formula, space group, method, remark, net magnetic moment μ [μB per atom]
Ba3RhSe5, P-62c, r²SCAN, -, 0.0
ordered Hg0.5Zn0.5O, R-3m, r²SCAN, -, 0.0
SrLa, P2/c, r²SCAN, -, 0.0
In2AlVO6, P-6m2, r²SCAN, the magnetic order is undecided, 0.2
Li6SbH2I, Fm-3m, r2SCAN+rVV10, -, 0.0
Sn2MoTe5, P-1, r2SCAN+rVV10, -, 0.0
MgSi2Se5, C2/c, r2SCAN+rVV10, -, 0.0
GeSiN2S, R-3m, r2SCAN+rVV10, -, 0.0
BaCaSi, P4/nmm, r²SCAN, -, 0.0
InSiS, P-3m1, r2SCAN+rVV10, -, 0.0
TaVWCrAgAl, Amm2, r²SCAN, -, 0.2
Mo3ReO12, P31m, r2SCAN+U, -, 0.0
Cr4BO8, Pnma, r2SCAN+U, the magnetic order is undecided, 0.8
Bi6RhO12, R-3, r²SCAN, -, 0.0
Gd2PdAuSe5, P21/m, r2SCAN+rVV10, the magnetic order is undecided, 0.0
Cr3Ni3Pd, Amm2, r²SCAN, -, 0.0